{"formula": "5-cation-layer free-standing R3 HfO₂(111) slab", "case": "indexed on a 5.1 × 5.1 × 5.1 Å cell, with 2 × (O replaced by 2 F) on each face per 44 Å² cell, faces named by its polarization as cut", "xc": "one-shot HSE06 on r²SCAN+rVV10 orbitals and geometries", "remark": "not checked against measurements; the film left that phase as it relaxed, and what it became depends on the search; rough, as the bare film leaves this phase", "oxygen-to-fluorine substitution energy of the bare film per O replaced by 2 F (reactant HF, byproduct H₂O, negative if favorable) [eV]": -2.126}
{"formula": "freestanding (101)-oriented Hf₀.₅Zr₀.₅O₂ thin film 8 cation layers thick, cut from the ferroelectric orthorhombic Pca2_1 phase", "case": "P along c, Hf/Zr alternating planes, ε_biax = -3%, +P face covered by 1 OH⁻ and −P face by 1 H⁺ per 35 Å² cell", "xc": "one-shot HSE06 on r²SCAN+rVV10 orbitals and geometries", "remark": "not checked against measurements; the bare film is only metastable", "total-energy change per pair of compensating surface charges, relative to the bare film, with H₂O consumed (negative if favored) [eV]": -3.347}
{"formula": "freestanding (101)-oriented ZrO₂ thin film 8 cation layers thick, cut from the ferroelectric orthorhombic Pca2_1 phase", "case": "polar axis [001], adsorbed species: NH₂⁻ (positive face) and H⁺ (negative face), 1 each per 37 Å²", "xc": "HSE06 on r²SCAN+rVV10 geometries", "remark": "not checked against measurements; the bare film is only metastable", "total-energy change per pair of compensating surface charges, relative to the bare film, with NH₃ consumed (negative if favored) [eV]": -2.202}